DFT results

## CdZn4S5 (I-4)
r2SCAN meta-GGA results
cell volume per atom: 20.6 Å³/atom

## zincblende MgO
r2SCAN meta-GGA results
formation energy per atom: -2.82 eV per atom
lab value: MgO (cubic, Fm-3m): formation enthalpy -601 kJ/mol

## LaIrSiN (P4/nmm), point defect V_N⁰
r2SCAN meta-GGA results
vacancy-induced Δμ_tot: 0.00 μB

## Bi4As2Se3 (P-3m1), point defect Ag_i
a hydrogen-like model (on r2SCAN+rVV10's band mass) results
remark: a hydrogen-like estimate
donor transition level below the conduction band minimum: 0.00 eV
ionization energy of the deepest defect level, measured from the nearer band edge: 0.00 eV

## Co2PdNb4Te12(20-1) slab (C2/m), NM calculation
r2SCAN+rVV10 results
surface formation energy: 0.19 J/m^2

## Y4Bi8Ta3NbO28 (P2/m)
r2SCANh results
formation energy per atom: -2.44 eV per atom

## ZrNi5B2 (C2/m)
r2SCAN meta-GGA results
mass per unit volume: 8.00 g/cm³
energy above the lowest-energy combination of other phases: 186 meV per atom
cohesive energy per atom: 5.47 eV per atom
density of states at the Fermi level: 0.50 per eV per atom

## Ga2GeSe (I-42d)
DD-r2SCANH with spin-orbit coupling results
computed Eg: 1.11 eV